Computed values

Q: What does DFT-PBEsol give for substitutional Pb on the Ti site (site 3 of 5) in Ti5Cr2C2N5 (R3m) (20% Pb)?
A: The lattice constant a is 3.014 Å, the c-axis length is 55.24 Å, the mean distance between the dopant and its 6 nearest neighbours is 2.857 Å and the relative change in mean atomic volume is 12.90 %.

Task: estimate the DFT-r2SCAN result for Ta substituting for Sr in tetragonal SrHfO3 (I4/mcm) (1 in 8).
Answer: lattice constant a 5.710 Å, c-axis length 8.198 Å, mean distance between the dopant and its 8 nearest neighbours 2.698 Å and relative change in mean atomic volume -1.603 %